DFT results

r2SCAN predicts that H_i at the 30° Ga-core Shockley partial in gallium phosphide [F-43m] (Burgers vector 1/6⟨112⟩, line along ⟨110⟩, glide plane (111), core structure: glide set, with its core atoms paired along the line, one defect per 15.4 Å of line) has a distance from H to its nearest atom (at the core, charge +1) of 1.68 Å, a Löwdin charge of H (at the core, charge +1) of -0.13 e, a distance of its best site from the core's centre (charge +1) of 0.7 Å and an excess Voronoi volume of its best site in the clean core (charge +1) of 0.3 %.